Q: What does HISS give for the Ag$_\text{Zn}$ defect in cubic ZnSe (net spin 1 μB at charge 0 and 0 μB at charge -1) (remark: such values missed their lab check)?
A: The Franck–Condon relaxation energy in charge state 0 after a vertical transition from charge state -1 is 0.18 eV, the Huang–Rhys factor S for relaxation in charge state 0 from the geometry of charge state -1 is 11, the ħΩ (charge 0, 0/-1 configuration coordinate) is 14 meV, the Franck–Condon relaxation energy in charge state -1 after a vertical transition from charge state 0 is 0.22 eV, the Huang–Rhys factor S for relaxation in charge state -1 from the geometry of charge state 0 is 12 and the ħΩ (charge -1, 0/-1 configuration coordinate) is 16 meV.

Task: estimate the ωB97M(2) with measured sublimation enthalpies result for the net reaction RhH(PF$_{3}$)$_{4}$ + 1/2 O$_{3}$ → Rh + 4 PF$_{3}$ + 1/2 O$_{2}$ + 1/2 H$_{2}$O (solid Rh, all other species gaseous) (remark: the same calculation in ωB97M-V missed its lab check).
Answer: heat of reaction at 298 K (ΔH) -0.04 eV

Task: estimate the DD-PBE0 on HSE06 geometries result for the B$_\text{Al}$–N$_\text{i}$ pair in wurtzite AlN (P6$_{3}$mc, No. 186) (charge +2, spin 1/2, about Cs symmetry, nucleus: Al with 4 N at 1.85 to 1.94 Å, 2.74 Å from the atom with the most spin, mean of 2 alike) (remark: the isotropic part lacks core polarization).
Answer: isotropic component of the aluminum-27 hyperfine interaction 40.6 MHz and ²⁷Al dipolar hyperfine coupling b (A$_{∥}$ = a$_{iso}$ + 2b) 4.06 MHz

Q: What does optB88-vdW//rev-vdW-DF2 give for SiHCl3 adsorbed on Si-terminated CoSi2(111) precovered with 2.7 Me-amd per nm² (1.49 nm² cell, Me-amd: N,N'-dimethylacetamidinate) (remark: the same calculation in rev-vdW-DF2 missed its lab check on clean surfaces; the layer has a lower arrangement that the search missed)?
A: The energy of adsorption (negative = exothermic) is -0.59 eV.

Q: What does PBEsol on rescaled r2SCAN geometries give for (0001) cleavage through a layer of substitutional Al on Ru sites in Ru (P6$_{3}$/mmc, No. 194) (7.9 Al per nm² or 1 per 2 primitive cells of the plane, neutral cell, cut between atomic planes 2.13 Å apart) (remark: not checked against measurements; may be of another magnetic state)?
A: The relaxed W$_{sep}$ (total for the two surfaces) is 4.99 J/m².

Task: estimate the rev-vdW-DF2//r2SCAN+rVV10 result for the reaction Ge-H* + Zr(NMe2)4 → Ge-Zr(NMe2)3* + HNMe2 (ligand exchange on a hydrogen-ended surface) on Ge(100)-(2×1) with H-Ge-Ge-H surface dimers (1.28 nm² cell) (remark: not checked against measurements).
Answer: E$_{ads}$ of the unreacted molecule (negative = bound) -0.60 eV, reaction energy with both reactants and products at infinite separation -0.53 eV, reaction energy ΔE, separated reactants → adsorbed products (before desorption) -0.97 eV and energy of desorption of the gaseous product 0.44 eV

Task: estimate the ωB97X-D3(BJ) result for the pre-reactive complex for the protonolysis reaction Ga(C$_{2}$H$_{5}$)$_{2}$(CH$_{3}$O) + CH$_{3}$OH → Ga(C$_{2}$H$_{5}$)(CH$_{3}$O)$_{2}$ + C$_{2}$H$_{6}$ in the gas phase (singlet).
Answer: interatomic distance R(Ga-C) for the bond cleaved during the reaction 1.97 Å, MBO(Ga–C) for the bond broken during the reaction 1.01, interatomic distance R(H-O) for the bond cleaved during the reaction 0.98 Å, MBO(H–O) for the bond broken during the reaction 0.89, gallium–oxygen distance for the bond that the reaction forms 2.15 Å and Mayer bond order (MBO) of the Ga–O bond created during the reaction 0.35

Q: What does LAK on r2SCAN geometries give for a Zn atom (bonded to 4 O; 3.91 Å from the defect) at an O vacancy (charge 0; the missing O was bonded to 1 In and 2 Ga; nearest metals Ga at 1.7 Å, Ga at 1.8 Å, In at 2.6 Å, In at 3.2 Å and Zn at 3.5 Å) in amorphous In-Ga-Zn-O (In:Ga:Zn = 2:3:1) (remark: such values missed their lab check; a learned potential made the glass)?
A: The QCC C_Q for Zn-67 is 38.4 MHz.

Q: What does optB86b-vdW on r2SCAN geometries give for diffusion of interstitial vanadium in Ti$_{3}$SiC$_{2}$ (P6$_{3}$/mmc, No. 194)?
A: The magnetic moment of the vanadium atom in the minimum-energy configuration is 0 μB.

Q: What does G0W0@ωB97X-D3(BJ)//ωB97X-D3(BJ) give for gaseous La(OH) (name: hydroxolanthanum) (remark: not checked against measurements)?
A: The vertical ionization energy from occupied level 1 (counted from the HOMO, degenerate levels as one) is 5.4 eV, the vertical ionization energy from occupied level 2 (counted from the HOMO, degenerate levels as one) is 11.7 eV, the vertical ionization energy from occupied level 3 (counted from the HOMO, degenerate levels as one) is 15.7 eV, the vertical ionization energy from occupied level 4 (counted from the HOMO, degenerate levels as one) is 25.9 eV, the vertical ionization energy from occupied level 5 (counted from the HOMO, degenerate levels as one) is 26.6 eV and the vertical ionization energy from occupied level 6 (counted from the HOMO, degenerate levels as one) is 30.4 eV.

Q: What does harmonic transition-state theory on optB88-vdW//rev-vdW-DF2 give for SiH$_{3}$Br* → SiH$_{3}$* + Br* on the Mo/Si-terminated (110) surface of tetragonal MoSi$_{2}$ (remark: the same calculation in rev-vdW-DF2 missed its lab check on barriers; it probably has a faster way to split)?
A: The log10(k$_{1}$/s⁻¹), forward step, T = 200 °C is 11.8, the log10(k$_{1}$/s⁻¹), forward step, T = 300 °C is 11.9, the log10(k$_{1}$/s⁻¹), forward step, T = 400 °C is 12.0, the log10 of the reverse rate constant in s⁻¹ at 300 °C, per site at unit coverages is 10.2 and the log10 of the reactive sticking probability at 300 °C is 0.0.

Task: estimate the HSE06 result for Cl on C's site next to interstitial H in 4H-SiC (P63mc) (on the quasi-cubic site of C, net spin 0 μB at charge +2 and 1 μB at charge +1) (remark: such values missed their lab check).
Answer: FWHM at 0 K of the luminescence from electron capture by a centre of charge +2 0.27 eV and emission FWHM at 0 K for hole capture in charge state +1 0.46 eV

Task: estimate the LAK on r2SCAN geometries result for an O atom (bonded to 3 Ga at 1.90 to 1.93 Å) in amorphous ternary oxide containing indium and gallium in a mole ratio of 1 to 2 (defect-free, quenched sample 5) (remark: such values missed their lab check; a learned potential made the glass).
Answer: ¹⁷O quadrupolar coupling constant C_Q 3.62 MHz

Task: estimate the LAK on r2SCAN geometries result for a Zn atom (bonded to 4 O; 2.67 Å from the defect) at an O vacancy (charge +2; the missing O was bonded to 1 Ga and 3 Zn; nearest metals Ga at 2.0 Å, Zn at 2.1 Å, Zn at 2.7 Å, Zn at 2.8 Å and Ga at 3.4 Å) in amorphous In-Ga-Zn-O (In:Ga:Zn = 1:3:6) (remark: such values missed their lab check; a learned potential made the glass).
Answer: QCC C_Q for Zn-67 33.1 MHz

Task: estimate the r2SCAN+rVV10 with HSE06 band edges result for Sc on Al's site in Al2SbAs (P-4m2) (an ordered alloy, with the pure elements as reservoirs) (remark: not checked against measurements).
Answer: formation energy (E$_{F}$ = E$_{g}$/2) -0.51 eV and energetically most favorable charge state, Fermi level halfway between VBM and CBM 0.00 e

Q: What does r2SCAN give for CuZn (Pm-3m) (in shear on (110) along [1-11], other stresses relaxed)?
A: The normal strain ε$_{n}$ across the shear plane at γ = 1.4% is 0.0 %, the normal strain ε$_{n}$ across the shear plane at γ = 3.5% is 0.2 %, the normal strain ε$_{n}$ across the shear plane at γ = 4.4% is 0.4 %, the normal strain ε$_{n}$ across the shear plane at γ = 5.2% is 0.5 %, the normal strain ε$_{n}$ across the shear plane at γ = 5.7% is 0.6 % and the normal strain ε$_{n}$ across the shear plane at γ = 6.1% is 0.7 %.